Calculated properties

Within r2SCAN, an O atom (bonded to 3 Ga; 3.53 Å from the defect) at an O vacancy (charge +2; the missing O was bonded to 3 Ga; nearest metals Ga at 2.1 Å, Ga at 2.4 Å, Ga at 3.0 Å, Ga at 3.2 Å and Ga at 3.5 Å) in amorphous Ga2O3 (remark: not checked against measurements; a learned potential made the glass; the structure isn't a minimum in HSE06; includes a lasting rearrangement of the glass; without the cell's charged background, about 0.2 eV higher per unit of positive charge; with the core hole its sign may differ) is found to have an initial-state O 1s binding-energy shift (relative to its element's mean in the defect-free film) of -0.43 eV and an initial-state O 1s binding-energy shift (relative to the same atom without the defect) of 0.10 eV.

the dissociation of SiCl2Br2 into SiClBr2 and Cl in the gas phase was studied in r2SCAN-D4//ωB97X-D3(BJ) (remark: not checked against measurements), where its bond dissociation energy at 0 K equals 4.41 eV.